CsAgSn2(511) surface in Fd-3m; r2SCAN; surface energy: 0.34 J/m2
NO2(001) surface in Pnma; r2SCAN+rVV10 (remark: perhaps lowered by a distortion); surface energy: 0.18 J/m2
La2Pd3Pb5(021) surface in Cmc2_1; r2SCAN; surface energy: 0.76 J/m2
Ba2Fe3IrAs4(001) surface in P4/nmm; r2SCAN; surface energy: 0.63 J/m2